Calculations on Rh(C2H4)2Cp adsorbed on Rh(211) precovered with 7.9 NH per nm² (1.78 nm² cell) with rev-vdW-DF2 yield a maximum Rh-C bond length within the adsorbate of 2.28 Å and a maximum C–C bond distance in the adsorbate of 1.44 Å.